DFT results

At the HSE06 on r²SCAN geometries level, an O vacancy holding one H (charge 0; as H on metal; the missing O was bonded to 2 In and 2 Zn; nearest metals In at 2.0 Å, Zn at 2.1 Å, Zn at 2.3 Å, In at 2.6 Å and Zn at 2.7 Å) in amorphous InZnO_x (In/Zn = 1/3) (remark: not checked against measurements; a learned potential made the glass; it may ionize in a larger cell; this form is never the stable one in HSE06) shows a standard deviation of the whole ESR pattern from In, Ga and H hyperfine splittings of 126.2 mT, a standard deviation of the whole ESR pattern from In, Ga and H hyperfine splittings (without the nucleus that adds most) of 12.1 mT and a participation ratio of the spin (as a share of a cell of about 150 atoms) of 0.069. According to HSE06 on r²SCAN geometries, an O vacancy holding one H (charge 0; as H on metal; the missing O was bonded to 1 In, 1 Ga and 1 Zn; nearest metals Ga at 1.7 Å, Zn at 1.9 Å, In at 2.5 Å, In at 3.7 Å and In at 3.9 Å) in amorphous In-Ga-Zn oxide (In:Ga:Zn = 2:1:1) (remark: not checked against measurements; a learned potential made the glass; it may ionize in a larger cell; this form is never the stable one in HSE06) has a standard deviation of the whole ESR pattern from In, Ga and H hyperfine splittings of 795.2 mT, a standard deviation of the whole ESR pattern from In, Ga and H hyperfine splittings (without the nucleus that adds most) of 22.9 mT and a participation ratio of the spin (as a share of a cell of about 170 atoms) of 0.020. At the r2SCAN level, an O vacancy holding one H (charge 0; as H on metal; the missing O was bonded to 3 Ga; nearest metals Ga at 2.2 Å, Ga at 2.3 Å, Ga at 2.4 Å, Ga at 2.7 Å and Zn at 3.0 Å) in amorphous Ga-Zn oxide (Ga:Zn = 2:1) (remark: not checked against measurements; a learned potential made the glass; this form is never the stable one in HSE06) shows a standard deviation of the whole ESR pattern from In, Ga and H hyperfine splittings of 116.5 mT, a standard deviation of the whole ESR pattern from In, Ga and H hyperfine splittings (without the nucleus that adds most) of 1.6 mT and a participation ratio of the spin (as a share of a cell of about 170 atoms) of 0.030. At the LAK on r²SCAN geometries level, an O vacancy holding one H (charge 0; as H on metal; the missing O was bonded to 3 Ga; nearest metals Ga at 1.6 Å, Ga at 1.7 Å, Ga at 2.3 Å, Ga at 3.3 Å and Ga at 3.4 Å) in amorphous Ga-Zn oxide (Ga:Zn = 5:1) (remark: not checked against measurements; a learned potential made the glass; this form is never the stable one in HSE06) shows a standard deviation of the whole ESR pattern from In, Ga and H hyperfine splittings of 106.9 mT, a standard deviation of the whole ESR pattern from In, Ga and H hyperfine splittings (without the nucleus that adds most) of 11.5 mT and a participation ratio of the spin (as a share of a cell of about 170 atoms) of 0.036.